Relaxed structures from a DFT study of an ordered monolayer of the alcohol C8H18O (R-OH → RO* + H*, R = octyl, H* on a surface anion) on bare rutile GeO2(110)

They can include metastable forms, forms that only their symmetry keeps from distorting, and reference structures, such as a clean host or a free molecule. Many lattices were held, and may come from another functional. Learned potentials proposed many of the starting structures, and made any amorphous part.

A slab (24 C, 32 Ge, 54 H and 67 O atoms), relaxed in rev-vdW-DF2 with the first 48 atoms held:
177
Lattice="-10.6193 0 0 1.3176 -6.7217 0 0 0 42" pbc="T T F"
O -2.831 -5.881 1
O -0.506 -4.201 1
O -8.799 -2.521 1
O -6.474 -0.84 1
Ge -1.668 -5.041 2.066
Ge 0.657 -3.361 2.066
Ge -7.637 -1.68 2.066
Ge -5.311 0 2.066
O -0.524 -6.626 2.162
O -5.138 -5.138 2.163
O -8.818 -4.945 2.162
O -2.813 -3.458 2.163
O -6.492 -3.265 2.162
O -0.488 -1.777 2.163
O -4.167 -1.585 2.162
O -8.781 -0.097 2.163
Ge -6.978 -5.041 2.459
Ge -4.652 -3.361 2.459
Ge -2.327 -1.68 2.459
Ge -0.002 0 2.459
O -2.831 -5.882 3.44
O -0.506 -4.202 3.44
O -8.8 -2.521 3.44
O -6.474 -0.841 3.44
O -6.978 -5.041 4.256
O -4.653 -3.361 4.256
O -2.328 -1.68 4.256
O -0.002 0 4.256
Ge -2.832 -5.882 5.282
Ge -0.506 -4.202 5.282
Ge -8.8 -2.521 5.282
Ge -6.475 -0.841 5.282
O -0.955 -6.03 5.391
O -4.708 -5.734 5.39
O -9.249 -4.35 5.391
O -2.383 -4.053 5.39
O -6.923 -2.669 5.391
O -0.058 -2.373 5.39
O -4.598 -0.989 5.391
O -8.351 -0.692 5.39
Ge -8.141 -5.882 5.512
Ge -5.816 -4.201 5.512
Ge -3.49 -2.521 5.512
Ge -1.165 -0.841 5.512
O -6.978 -5.042 6.677
O -4.653 -3.361 6.677
O -2.328 -1.681 6.677
O -0.002 -0.001 6.677
O -2.85 -5.861 7.321
O -0.532 -4.203 7.292
O -8.813 -2.495 7.27
O -6.467 -0.819 7.295
Ge -1.681 -5.035 8.546
O -8.851 -4.89 8.537
Ge 0.631 -3.364 8.454
O -6.536 -3.218 8.544
Ge -7.618 -1.656 8.475
Ge -4.001 -6.716 8.551
Ge 1.304 -6.704 8.622
O -0.566 -6.575 8.56
O -5.125 -5.173 8.609
O -2.785 -3.485 8.608
Ge -4.663 -3.349 8.628
O -0.466 -1.809 8.594
O -4.198 -1.533 8.56
O -8.755 -0.129 8.596
Ge -6.988 -5.031 8.653
Ge -2.338 -1.666 8.661
O -8.791 -2.55 9.67
O -2.832 -5.893 9.791
O -0.476 -4.192 9.782
O -6.476 -0.862 9.797
O 1.27 -6.637 10.493
O -4.713 -3.301 10.493
O -7.033 -4.991 10.579
O -2.359 -1.623 10.573
Ge -8.821 -2.49 11.449
Ge -2.858 -5.852 11.701
O -4.715 -5.724 11.721
Ge -0.529 -4.143 11.739
O -2.408 -4.033 11.653
O -0.027 -2.321 11.696
O -8.406 -0.715 11.653
O -0.982 -5.97 11.753
Ge -8.203 -5.88 11.811
Ge -5.8 -4.167 11.801
O -7.009 -2.662 11.811
Ge -3.556 -2.512 11.794
O -4.616 -0.934 11.84
Ge -6.504 -0.827 11.806
Ge -1.163 -0.758 11.801
O -9.252 -4.244 11.9
O 1.29 -6.688 12.991
O -4.681 -3.336 12.97
O -6.944 -5.121 13.071
O -2.304 -1.708 13.05
H -6.418 -5.895 13.482
H -1.773 -2.476 13.459
O -2.588 -5.732 13.706
O -0.865 -3.888 13.653
O -6.756 -0.584 13.656
H -1.877 -4.994 13.825
H -8.171 -2.089 13.978
H -6.482 -2.529 14.347
H -9.932 -2.714 14.361
C -7.222 -1.713 14.413
H -9.713 -4.484 14.584
C 0.175 -3.657 14.628
H -4.893 -0.371 14.892
C -3.078 -6.125 15.013
H -4.947 -5.067 15.017
H -3.548 -4.062 15.325
H -9.421 -0.462 15.455
H -2.181 -6.262 15.646
C -3.992 -5.045 15.565
H -2.252 -2.41 15.693
H -6.82 -6.019 15.771
C -7.493 -1.368 15.865
C -0.404 -3.527 16.033
H -0.831 -1.397 15.966
C -8.535 -0.276 16.094
H -0.922 -4.468 16.304
H -7.843 -2.308 16.339
C -1.329 -2.33 16.296
H -6.548 -1.114 16.378
H 0.464 -3.459 16.716
H -6.119 -4.08 16.954
C -4.236 -5.122 17.068
H 1.089 -5.93 17.235
H -4.732 -3.029 17.225
H -4.668 -6.101 17.347
H -8.181 -4.824 17.502
C -5.171 -4.002 17.52
H -3.273 -5.051 17.608
H -3.587 -1.177 17.566
C -8.952 -0.189 17.561
C -8.619 -5.781 17.846
C -1.701 -2.229 17.781
H -2.198 -0.118 17.841
H -9.398 -1.155 17.873
H -2.159 -3.184 18.104
C -2.648 -1.083 18.145
H -8.052 -0.061 18.193
H -0.775 -2.128 18.379
H -7.358 -2.936 18.818
H -0.271 -4.672 18.994
C -5.477 -3.983 19.016
H -5.968 -1.88 19.067
H -9.534 -3.569 19.226
C -9.001 -5.659 19.321
H -5.926 -4.949 19.318
C -6.417 -2.838 19.394
H -3.541 -6.716 19.494
C 0.643 -4.515 19.595
H -4.534 -3.896 19.589
C -2.974 -1.044 19.642
H 1.174 -6.612 19.667
H -2.149 -5.661 19.738
H -8.085 -5.519 19.927
H -3.426 -2.009 19.941
C -2.591 -6.626 20.051
H -2.031 -0.965 20.217
H -8.627 -1.668 20.679
C -6.746 -2.757 20.883
H -7.207 -0.625 20.919
C 0.271 -4.364 21.068
H -7.213 -3.705 21.207
H -0.473 -3.564 21.218
C -7.667 -1.583 21.216
H -0.156 -5.298 21.465
H -5.806 -2.674 21.459
C -2.881 -6.591 21.551
H -9.466 -4.118 21.68
H -3.548 -5.753 21.813
H -4.684 -0.8 21.884
H -1.955 -6.476 22.135
H -7.889 -1.527 22.293

A slab (24 C, 32 Ge, 54 H and 67 O atoms), relaxed in rev-vdW-DF2 with the first 48 atoms held:
177
Lattice="1.0078 8.4022 0 -8.2938 1.6804 0 0 0 42" pbc="T T F"
O -4.149 0.84 1
O -1.823 2.521 1
O 0.502 4.201 1
O -5.466 7.562 1
Ge -2.986 1.681 2.066
Ge -0.66 3.361 2.066
Ge -6.629 6.722 2.066
Ge -4.303 8.402 2.066
O -6.456 1.584 2.163
O -4.131 3.264 2.163
O -7.81 3.457 2.162
O -1.805 4.944 2.163
O -5.484 5.137 2.162
O 0.52 6.625 2.163
O -3.159 6.818 2.162
O -0.833 8.498 2.162
Ge -0.002 0 2.459
Ge -5.97 3.361 2.459
Ge -3.645 5.041 2.459
Ge -1.319 6.722 2.459
O -1.823 2.52 3.44
O 0.502 4.2 3.44
O -5.466 7.561 3.44
O -3.141 9.242 3.44
O -0.002 0 4.256
O -5.971 3.361 4.256
O -3.645 5.041 4.256
O -1.32 6.722 4.256
Ge -1.824 2.52 5.282
Ge 0.501 4.2 5.282
Ge -5.467 7.561 5.282
Ge -3.141 9.242 5.282
O -2.272 0.692 5.391
O 0.053 2.372 5.391
O -3.701 2.668 5.39
O -1.375 4.349 5.39
O -5.915 5.733 5.391
O -3.59 7.413 5.391
O -7.344 7.71 5.39
O -5.018 9.39 5.39
Ge -7.133 2.52 5.512
Ge -4.808 4.201 5.512
Ge -2.482 5.881 5.512
Ge -0.157 7.562 5.512
O -5.971 3.36 6.677
O -3.645 5.041 6.677
O -1.32 6.721 6.677
O 1.006 8.402 6.677
O -4.183 0.863 7.291
O -1.838 2.537 7.28
O 0.5 4.228 7.288
O -5.489 7.59 7.315
Ge -3.019 1.677 8.48
Ge -0.649 3.39 8.475
O -5.527 5.192 8.548
Ge -6.645 6.727 8.535
O -3.199 6.877 8.517
Ge -4.304 8.415 8.531
O -0.879 8.552 8.53
Ge -0.022 0.016 8.628
O -6.442 1.559 8.635
O -4.11 3.235 8.607
Ge -5.98 3.381 8.643
O -7.848 3.511 8.55
O -1.783 4.911 8.588
Ge -3.656 5.067 8.643
O 0.539 6.598 8.617
Ge -1.339 6.736 8.653
O -1.803 2.494 9.685
O 0.49 4.183 9.79
O -5.446 7.544 9.764
O -3.122 9.23 9.797
O -0.114 0.09 10.543
O -6.019 3.461 10.544
O -3.678 5.153 10.515
O -1.416 6.798 10.526
Ge -1.851 2.557 11.463
O -3.682 2.736 11.621
Ge -5.498 7.609 11.615
O -7.357 7.75 11.645
O -5.085 9.431 11.641
Ge -7.178 2.567 11.732
O -1.41 4.316 11.748
Ge -4.198 0.927 11.818
Ge 0.464 4.239 11.814
Ge -4.792 4.299 11.801
O -5.948 5.808 11.801
Ge -0.249 7.565 11.796
O -2.297 0.812 11.935
O -0.023 2.384 11.853
Ge -2.53 5.923 11.905
O -3.673 7.515 11.924
O -5.967 3.332 13.006
O -3.664 5.034 13.011
O -1.316 6.724 12.995
O -7.284 10.07 13.037
H -5.411 2.518 13.402
H -6.791 9.3 13.495
O -4.554 1.326 13.641
O -7.695 5.981 13.679
H -6.791 7.135 13.9
O -6.06 7.89 13.874
H -0.941 3.008 14.185
H -3.025 2.63 14.254
H -1.251 4.741 14.538
H -1.772 0.591 14.558
C -3.598 1.762 14.633
C -0.482 3.947 14.551
H -3.764 6.579 14.86
H -2.219 8.082 14.915
C -2.711 0.629 15.132
H -5.279 5.762 15.209
C -5.435 7.903 15.197
H -4.797 8.793 15.229
H -4.218 2.151 15.467
C -4.664 6.634 15.494
H -6.525 4.148 15.553
H -8.023 3.248 15.78
H -6.261 8.032 15.922
C 0.029 3.709 15.965
C -7.444 4.111 16.164
H -7.69 6.273 16.302
H 0.359 7.828 16.543
C -2.399 0.688 16.625
H -0.862 3.664 16.62
H -1.163 6.95 16.715
H -2.601 5.221 16.794
H -1.826 1.601 16.878
H -4.149 4.394 16.976
C -4.3 6.549 16.976
C -0.619 7.849 17.066
H -3.345 0.755 17.199
C -3.563 5.261 17.34
H -3.683 7.421 17.267
H -5.369 2.603 17.404
H -6.904 1.731 17.509
C -7.103 3.884 17.64
H -5.225 6.616 17.583
C -6.343 2.589 17.931
H -6.517 4.744 18.019
H 0.251 2.205 18.228
H -6.948 8.15 18.498
H -0.187 5.594 18.553
C -0.397 7.745 18.573
H -3.133 2.966 18.808
H -1.591 3.827 18.793
C -3.327 5.121 18.844
H -0.848 0.227 18.932
C 0.344 6.47 18.971
H -1.378 7.775 19.088
H -4.345 1.116 19.249
C -2.602 3.836 19.242
H -2.754 5.995 19.21
H -4.851 8.613 19.26
C -6.109 2.352 19.425
H -4.304 5.162 19.364
C -4.331 9.468 19.731
H -7.086 2.323 19.945
H -5.566 3.216 19.854
H -7.511 5.806 20.41
H -5.995 6.733 20.447
C 0.499 6.287 20.48
H -2.265 1.477 20.743
H -0.72 2.356 20.739
C -2.478 3.65 20.755
C -7.025 6.697 20.841
H -0.504 6.264 20.944
H -7.286 8.851 20.907
C -1.747 2.364 21.142
H -3.49 3.654 21.203
H -1.954 4.521 21.188
C -4.161 9.203 21.227
H -3.579 8.286 21.412
H -4.646 1.635 21.722
H -5.137 9.084 21.723
H -6.96 6.55 21.93
H -1.677 2.248 22.235

A slab (24 C, 32 Ge, 54 H and 67 O atoms), relaxed in rev-vdW-DF2 with the first 48 atoms held:
177
Lattice="9.3017 6.7217 0 -3.643 5.0413 0 0 0 42" pbc="T T F"
O 0.502 4.201 1
O 2.828 5.882 1
O 5.153 7.562 1
O 7.479 9.242 1
Ge -0.661 3.361 2.066
Ge 1.665 5.041 2.066
Ge 3.99 6.722 2.066
Ge 6.316 8.402 2.066
O 0.484 1.776 2.162
O 2.809 3.457 2.162
O -1.805 4.944 2.163
O 5.135 5.137 2.162
O 0.52 6.625 2.163
O 7.46 6.818 2.162
O 2.846 8.305 2.163
O 5.171 9.986 2.163
Ge 2.324 1.68 2.459
Ge 4.649 3.361 2.459
Ge 6.975 5.041 2.459
Ge 9.3 6.722 2.459
O 0.502 4.2 3.44
O 2.827 5.881 3.44
O 5.153 7.561 3.44
O 7.478 9.242 3.44
O 2.323 1.68 4.256
O 4.649 3.361 4.256
O 6.974 5.041 4.256
O 9.299 6.722 4.256
Ge 0.501 4.2 5.282
Ge 2.827 5.881 5.282
Ge 5.152 7.561 5.282
Ge 7.478 9.242 5.282
O 0.053 2.372 5.391
O 2.378 4.053 5.391
O -1.375 4.349 5.39
O 4.704 5.733 5.391
O 0.95 6.029 5.39
O 7.029 7.413 5.391
O 3.276 7.71 5.39
O 5.601 9.39 5.39
Ge 1.161 0.84 5.512
Ge 3.486 2.52 5.512
Ge 5.811 4.201 5.512
Ge 8.137 5.881 5.512
O 2.323 1.68 6.677
O 4.649 3.36 6.677
O 6.974 5.041 6.677
O 9.3 6.721 6.677
O 0.496 4.251 7.286
O 2.81 5.92 7.326
O 5.105 7.582 7.301
O 7.444 9.273 7.268
Ge -0.658 3.387 8.442
O 0.439 1.841 8.488
O 2.762 3.515 8.532
Ge 1.664 5.068 8.542
O 5.096 5.198 8.549
O 7.413 6.878 8.502
Ge 6.276 8.399 8.473
Ge -0.023 0.032 8.634
Ge 2.298 1.704 8.646
Ge 4.624 3.389 8.638
O -1.79 4.916 8.608
Ge 6.958 5.073 8.643
O 0.532 6.605 8.631
Ge 3.974 6.738 8.572
O 2.857 8.291 8.647
O 5.189 9.964 8.621
O -1.793 2.482 9.674
O 0.498 4.161 9.758
O 2.846 5.849 9.809
O 5.188 7.554 9.797
O -0.102 0.162 10.51
O 2.182 1.792 10.527
O 4.528 3.495 10.54
O 6.908 5.211 10.548
O 0.873 6.085 11.53
O 3.234 7.794 11.534
Ge 7.44 9.294 11.455
O -1.452 4.364 11.629
O 5.616 9.481 11.617
Ge 0.437 4.28 11.663
Ge 5.762 4.28 11.731
Ge 3.383 2.562 11.775
Ge 2.758 5.968 11.762
Ge 8.143 5.989 11.813
Ge 5.091 7.659 11.789
Ge 1.09 0.894 11.871
O -0.053 2.474 11.919
O 2.295 4.128 11.895
O 4.655 5.818 11.919
O 6.979 7.544 11.935
O -1.302 6.692 13.009
O 9.288 6.73 13.017
O 1.015 8.383 13.012
O 3.353 10.036 13.011
H 1.579 7.597 13.428
H 3.913 9.205 13.398
O 2.419 6.355 13.547
H -0.394 5.518 13.581
O 4.744 8.02 13.63
O 0.208 4.677 13.657
H -1.436 3.561 14.302
H 6.312 9.232 14.307
H 0.184 2.798 14.497
H 7.404 7.068 14.488
C -0.386 3.735 14.597
H 4.081 5.698 14.612
C 2.988 5.787 14.724
C 5.69 8.385 14.655
H 2.576 4.771 14.884
H 5.94 6.307 15.119
C 6.546 7.229 15.157
H 5.07 8.779 15.485
H -0.732 6.402 15.627
H 2.983 7.738 15.589
H -2.17 5.424 15.936
C 2.625 6.728 15.864
H 1.521 6.799 15.919
C -0.316 4.294 16.004
H 0.742 4.454 16.276
C -1.117 5.573 16.25
H 5.134 11.171 16.403
C 7.054 7.422 16.587
H -0.69 3.504 16.681
H 7.666 8.342 16.658
H 7.297 5.301 16.903
C 7.888 6.227 17.056
H 4.28 6.306 17.209
C 3.174 6.361 17.241
H 6.201 7.573 17.277
H 2.305 3.056 17.465
H 2.826 5.353 17.54
H 0.808 2.15 17.719
C -1.058 5.971 17.725
H 3.064 8.397 17.937
H 0.001 6.055 18.033
C 1.86 2.228 18.053
H -1.481 5.153 18.338
H 1.625 7.445 18.283
C 2.732 7.396 18.276
H 6.448 10.116 18.293
C 8.326 6.309 18.518
H 8.868 7.26 18.688
H 5.015 9.232 18.813
C 5.564 10.181 18.958
H 7.429 6.356 19.166
H 1.449 4.677 19.285
C 1.891 2.58 19.541
H 0.03 3.67 19.556
C 3.224 7.17 19.704
H 4.332 7.163 19.721
H 2.941 2.724 19.864
C 1.075 3.825 19.881
H 1.508 1.722 20.128
H 2.909 6.171 20.059
H -1.557 2.217 20.211
H 3.008 9.241 20.282
C 6.031 10.277 20.412
H -2.678 4.481 20.543
H 1.587 8.246 20.611
C 2.695 8.245 20.654
H 6.271 8.141 20.794
C 6.86 9.071 20.855
H 5.15 10.387 21.071
C 1.102 4.183 21.365
H 0.51 5.089 21.575
H 2.133 4.369 21.711
H 7.212 9.177 21.893
H 0.69 3.364 21.977
C 3.135 8.091 22.109
H 4.239 8.059 22.158
H 2.783 7.118 22.497
H 6.627 5.16 22.641
H 5.152 4.223 22.968
C 2.611 9.224 22.992
H 2.919 9.103 24.041

A slab (16 C, 24 Ge, 36 H and 50 O atoms), relaxed in rev-vdW-DF2 with the first 36 atoms held:
126
Lattice="-8.2938 1.6804 0 1.3176 -6.7217 0 0 0 42" pbc="T T F"
O -0.506 -4.201 1
O -6.474 -0.84 1
O -4.149 0.84 1
Ge -1.668 -5.041 2.066
Ge 0.657 -3.361 2.066
Ge -5.311 0 2.066
O -5.138 -5.138 2.163
O -2.813 -3.458 2.163
O -6.492 -3.265 2.162
O -0.488 -1.777 2.163
O -4.167 -1.585 2.162
O -1.841 0.096 2.162
Ge -4.652 -3.361 2.459
Ge -2.327 -1.681 2.459
Ge -0.002 0 2.459
O -0.506 -4.202 3.44
O -6.474 -0.841 3.44
O -4.149 0.84 3.44
O -4.653 -3.361 4.256
O -2.328 -1.681 4.256
O -0.002 0 4.256
Ge -0.506 -4.202 5.282
Ge -6.475 -0.841 5.282
Ge -4.149 0.84 5.282
O -0.955 -6.03 5.391
O -2.383 -4.053 5.39
O -6.923 -2.669 5.391
O -0.058 -2.373 5.39
O -4.598 -0.989 5.391
O -6.026 0.988 5.39
Ge -5.816 -4.201 5.512
Ge -3.49 -2.521 5.512
Ge -1.165 -0.841 5.512
O -4.653 -3.361 6.677
O -2.328 -1.681 6.677
O -0.002 -0.001 6.677
O -0.508 -4.188 7.271
O -6.466 -0.819 7.3
O -4.177 0.837 7.297
Ge -1.69 -5.046 8.449
Ge -7.62 -1.661 8.469
O -5.116 -5.178 8.61
O -2.783 -3.496 8.569
O -6.531 -3.221 8.564
O -0.459 -1.812 8.593
Ge -2.338 -1.671 8.647
O -4.204 -1.532 8.553
Ge -5.317 -0.001 8.564
O -1.875 0.148 8.557
Ge 1.309 -6.716 8.654
Ge -4.656 -3.351 8.652
O -0.505 -4.214 9.681
O -2.799 -5.866 9.78
O -6.489 -0.868 9.794
O -4.662 -3.308 10.52
O -2.365 -1.654 10.519
O 1.269 -6.676 10.575
Ge -0.525 -4.181 11.463
Ge -2.845 -5.849 11.702
O -0.091 -2.404 11.724
O -6.028 1.009 11.665
Ge -5.781 -4.153 11.792
O -2.339 -4.046 11.79
O -4.624 -0.933 11.75
Ge -1.226 -0.856 11.801
Ge -6.491 -0.824 11.763
O -0.949 -5.954 11.859
O -7.012 -2.656 11.86
Ge -3.513 -2.484 11.909
O -4.696 -3.334 13.001
O -2.325 -1.65 13.012
O -8.259 1.629 13.058
H -7.703 0.907 13.487
O -3.055 -5.812 13.72
O -6.564 -0.503 13.657
H -5.162 0.29 13.921
H -1.139 -5.344 14.288
H 0.057 -3.25 14.278
H -6.667 -2.439 14.444
C -7.166 -1.46 14.553
C -1.975 -5.93 14.696
H -2.976 -0.263 14.74
H -3.666 -3.687 15.557
H -1.945 -3.316 15.586
H -7.004 1.178 15.627
H -0.345 -1.158 15.804
C -2.398 -5.39 16.045
C -7.066 -0.961 15.987
C -2.73 -3.897 16.108
C -7.608 0.453 16.206
H -6.01 -1.011 16.315
H -4.561 0.738 16.439
H -7.619 -1.678 16.623
H -1.55 -5.601 16.725
H -2.401 -1.346 17.207
H -5.972 -3.743 17.296
H -4.127 -1.724 17.295
H 0.623 -5.888 17.445
C -2.831 -3.436 17.565
C -7.599 0.874 17.675
C -3.146 -1.954 17.756
C -6.665 -4.383 17.878
H -3.598 -4.039 18.09
H -1.875 -3.664 18.078
H -6.589 0.703 18.1
H 0.01 -1.455 18.255
H -2.752 0.557 18.922
H -6.33 -1.844 18.953
H -4.47 0.163 19.003
H 0.262 -3.976 19.083
C -3.16 -1.542 19.23
C -6.658 -3.943 19.342
C -7.034 -2.472 19.529
C -3.489 -0.066 19.461
H -2.173 -1.769 19.68
H -5.654 -4.123 19.773
H -3.892 -2.169 19.777
H 0.938 -6.259 19.921
C -3.508 0.331 20.936
C -7.045 -2.027 20.99
H -2.418 -5.32 21.062
H -7.296 -0.958 21.085
H -2.533 0.137 21.411
H -6.059 -2.181 21.458
H -4.268 -0.242 21.492
H 0.511 -4.28 21.575

A slab (16 C, 24 Ge, 36 H and 50 O atoms), relaxed in rev-vdW-DF2 with the first 36 atoms held:
126
Lattice="6.9763 5.0413 0 -3.643 5.0413 0 0 0 42" pbc="T T F"
O 0.502 4.201 1
O 2.828 5.882 1
O 5.153 7.562 1
Ge -0.66 3.361 2.066
Ge 1.665 5.041 2.066
Ge 3.99 6.722 2.066
O 0.484 1.776 2.162
O 2.809 3.457 2.162
O -1.805 4.944 2.163
O 5.135 5.137 2.162
O 0.52 6.625 2.163
O 2.846 8.305 2.163
Ge 2.324 1.68 2.459
Ge 4.649 3.361 2.459
Ge 6.975 5.041 2.459
O 0.502 4.2 3.44
O 2.827 5.881 3.44
O 5.153 7.561 3.44
O 2.323 1.68 4.256
O 4.649 3.361 4.256
O 6.974 5.041 4.256
Ge 0.502 4.2 5.282
Ge 2.827 5.881 5.282
Ge 5.152 7.561 5.282
O 0.053 2.372 5.391
O 2.378 4.053 5.391
O -1.375 4.349 5.39
O 4.704 5.733 5.391
O 0.95 6.029 5.39
O 3.276 7.71 5.39
Ge 1.161 0.84 5.512
Ge 3.486 2.52 5.512
Ge 5.811 4.201 5.512
O 2.323 1.68 6.677
O 4.649 3.36 6.677
O 6.974 5.041 6.677
O -1.815 2.543 7.297
O 0.472 4.196 7.297
O 2.824 5.896 7.271
O 2.772 3.51 8.528
Ge 1.646 5.034 8.451
Ge 4.004 6.743 8.466
Ge 2.322 1.692 8.649
O 0.445 1.822 8.584
Ge -0.67 3.364 8.558
Ge 4.638 3.369 8.641
O -1.785 4.908 8.611
O 5.1 5.189 8.558
O 0.552 6.585 8.568
O 2.871 8.27 8.593
Ge 6.964 5.049 8.663
O 2.834 5.867 9.684
O 0.531 4.211 9.775
O 5.131 7.544 9.784
O 2.331 1.749 10.516
O 4.593 3.398 10.52
O 6.925 5.069 10.579
Ge 2.814 5.895 11.47
O -1.371 4.374 11.643
O 0.012 2.395 11.743
Ge 0.494 4.222 11.695
Ge 5.122 7.603 11.738
O 3.231 7.678 11.723
Ge 1.193 0.906 11.776
O 2.368 4.134 11.841
Ge 5.737 4.187 11.808
O 0.995 6.037 11.786
Ge 3.483 2.538 11.916
O 4.644 5.777 11.854
O 2.29 1.695 12.997
O 4.657 3.381 13.031
O -3.618 5.012 13.046
H -3.072 4.289 13.492
O -1.93 2.901 13.649
O 0.277 4.196 13.675
H -0.557 3.629 13.884
H 3.544 6.622 14.227
H 2.26 4.169 14.272
H 5.215 6.032 14.482
C 4.563 6.919 14.546
C 1.269 4.287 14.734
H 1.24 6.442 14.752
H 1.108 3.423 15.4
H -1.03 5.732 15.441
C 1.12 5.608 15.469
H 2.556 8.363 15.711
H -3.087 4.484 15.81
C 4.502 7.437 15.971
C -0.218 5.747 16.192
H 1.953 5.68 16.196
C 3.511 8.575 16.231
H -1.459 2.688 16.303
H 3.42 2.86 16.34
H 4.219 6.573 16.6
H -0.37 4.873 16.858
C -0.321 7.029 17.016
H 1.161 2.029 17.107
H 4.933 4.573 17.54
H 6.235 5.759 17.702
H 0.536 7.089 17.716
C 3.253 8.744 17.729
C 2.018 2.085 17.808
H 2.027 4.241 18.002
C 5.879 4.782 18.077
H 2.906 7.776 18.141
H -2.766 3.92 18.245
H -1.719 6.24 18.465
H -0.253 3.408 18.69
C 1.905 3.353 18.653
H 2.746 3.387 19.372
C 0.583 3.464 19.413
H 3.629 5.748 19.371
H 4.923 6.935 19.542
C 5.596 4.886 19.575
H 0.569 5.64 19.588
C 4.565 5.961 19.919
H 5.246 3.904 19.952
H 0.47 2.586 20.076
H 6.541 5.097 20.114
C 0.469 4.749 20.232
H -0.501 4.817 20.75
H 1.261 4.804 20.996
C 4.271 6.066 21.413
H 3.517 6.842 21.623
H 3.891 5.112 21.813
H 5.181 6.322 21.98

A slab (16 C, 24 Ge, 36 H and 50 O atoms), relaxed in rev-vdW-DF2 with the first 36 atoms held:
126
Lattice="6.9763 5.0413 0 -3.643 5.0413 0 0 0 42" pbc="T T F"
O 0.502 4.201 1
O 2.828 5.882 1
O 5.153 7.562 1
Ge -0.66 3.361 2.066
Ge 1.665 5.041 2.066
Ge 3.99 6.722 2.066
O 0.484 1.776 2.162
O 2.809 3.457 2.162
O -1.805 4.944 2.163
O 5.135 5.137 2.162
O 0.52 6.625 2.163
O 2.846 8.305 2.163
Ge 2.324 1.68 2.459
Ge 4.649 3.361 2.459
Ge 6.975 5.041 2.459
O 0.502 4.2 3.44
O 2.827 5.881 3.44
O 5.153 7.561 3.44
O 2.323 1.68 4.256
O 4.649 3.361 4.256
O 6.974 5.041 4.256
Ge 0.502 4.2 5.282
Ge 2.827 5.881 5.282
Ge 5.152 7.561 5.282
O 0.053 2.372 5.391
O 2.378 4.053 5.391
O -1.375 4.349 5.39
O 4.704 5.733 5.391
O 0.95 6.029 5.39
O 3.276 7.71 5.39
Ge 1.161 0.84 5.512
Ge 3.486 2.52 5.512
Ge 5.811 4.201 5.512
O 2.323 1.68 6.677
O 4.649 3.36 6.677
O 6.974 5.041 6.677
O 0.486 4.236 7.27
O 2.821 5.925 7.3
O 5.106 7.576 7.297
Ge -0.688 3.364 8.445
O 0.435 1.836 8.5
O 2.771 3.52 8.524
Ge 1.677 5.074 8.477
Ge 2.301 1.707 8.637
O -1.785 4.916 8.606
O 5.09 5.194 8.557
O 0.537 6.6 8.623
Ge 3.969 6.732 8.565
O 2.858 8.284 8.642
Ge -0.018 0.027 8.651
Ge 4.628 3.385 8.664
O 0.524 4.16 9.674
O -1.792 2.514 9.774
O 2.824 5.854 9.799
O -0.062 0.141 10.535
O 2.208 1.809 10.51
O 4.548 3.469 10.577
Ge 0.467 4.25 11.455
O -1.363 4.416 11.636
O 0.867 6.04 11.614
O 3.243 7.773 11.588
Ge -1.873 2.594 11.681
Ge 3.389 2.544 11.813
Ge 5.797 4.293 11.789
Ge 2.764 5.962 11.8
Ge 1.134 0.911 11.876
O -0.005 2.492 11.9
O 2.279 4.132 11.907
O 4.654 5.818 11.894
O 2.319 1.695 13.018
O 1.016 8.377 13.042
O 3.355 10.044 13.016
H 1.57 7.598 13.457
H -2.731 3.778 13.63
O 2.523 6.365 13.606
O -2.123 2.946 13.681
H -0.41 4.06 14.17
H 2.153 4.428 14.328
H -0.349 2.286 14.47
C -0.975 3.186 14.55
C 2.426 5.435 14.693
H 0.428 6.081 15.132
H 3.423 5.351 15.173
H 2.065 8.011 15.577
H -1.705 5.565 15.651
C 1.384 5.953 15.677
H -3.215 4.67 15.85
C -1.415 3.438 15.976
C -2.177 4.744 16.224
C 1.769 7.273 16.346
H 4.975 7.612 16.334
H 3.397 2.983 16.544
H 1.209 5.18 16.45
H -0.488 3.452 16.577
H 2.663 7.115 16.979
H 4.92 4.885 17.086
C 0.641 7.865 17.19
H 1.266 2.182 17.455
H -0.267 1.344 17.742
C -2.177 5.093 17.714
C 4.665 4.139 17.866
H 0.329 7.131 17.96
C 0.793 1.377 18.052
H -1.129 5.123 18.069
H 2.644 4.845 18.181
H -2.664 4.278 18.285
H 1.945 9.033 18.46
H 4.226 6.758 18.655
C 3.57 4.703 18.771
H 0.701 3.869 19.265
C 3.949 6.026 19.437
C 0.88 1.735 19.536
H -0.834 3.048 19.559
H 3.322 3.958 19.552
H 1.915 6.766 19.718
H 1.943 1.756 19.847
C 0.225 3.075 19.871
H 4.86 5.877 20.048
H 0.405 0.933 20.135
C 2.833 6.602 20.308
H 3.122 7.567 20.755
H 2.577 5.915 21.131
C 0.313 3.441 21.351
H -0.155 4.417 21.555
H 1.362 3.495 21.686
H -0.195 2.688 21.976
